Ge3Si3N8 [R3], +1% biaxial strain in the (0001) plane | DFT-LDA | calculated band gap 2.61 eV
Ag3 Cu1 In8 [C222], biaxial ε_∥ = -3%, (001) plane | r2SCAN meta-GGA | longest distance from In to its first shell of neighbours 3.858 Å | strain normal to the (001) plane 1.904 %
ordered Zn0.25Hg0.75Se [P-43m] | DFT (PBEsol) | bulk modulus 54 GPa
Nb2 O8 Ti1 W1 [Pm], +1% strain applied along the [001] axis | DFT (PBEsol) | longest distance from W to its first shell of neighbours 2.047 Å | mean transverse strain -0.416 %
Li2 Nb1 O6 Ta1 [R3], +1.2% strain applied along the [0001] axis | DFT-LDA | electron effective mass 1.10 electron masses
In2GaAlN4 [I-42m] | PW91 (remark: doubtful: it includes the strain energy of another functional's geometry) | energy relative to the I-4 order 27.85 meV/atom
B7 Ga1 N8 [Imm2] | GFN1-xTB (tight binding) | volume 10.5 Å³ per atom
Al1 As2 Ga2 Sb1 [Imm2] | PBE0@PBE | calculated smallest direct gap 1.371 eV